DFT results

Task: estimate the rSCAN result for Mo3IrPt2Si3 in P3m1.
Answer: theoretical band-gap energy 0.00 eV

Q: What does DFT (PBE) give for TiGa8 in I4/mmm?
A: The atomic volume is 17.6 A^3/atom.

Q: What does GFN1-xTB (tight binding) give for Sn2Si3CGe4 in R3m?
A: The atomic volume is 21.9 A^3/atom.

Q: What does HSE06@PBE give for Mg2Hg2OF6 in Pmmn?
A: The theoretical band-gap energy is 3.63 eV.